First-principles data

Calculations on AuAl2 (space group Fm-3m, cubic) with RPBE on rescaled r²SCAN geometries (remark: not checked against measurements) yield a bulk ballistic conductance per unit area along [001] at 300 K of 0.727 ×10¹⁵ S/m².

Calculations on Pt2Al3 (space group P-3m1, trigonal) with PBEsol + non-self-consistent spin-orbit coupling on rescaled r²SCAN geometries (remark: not checked against measurements) yield a bulk ballistic conductance per unit area along [11-20] at 300 K of 0.478 ×10¹⁵ S/m².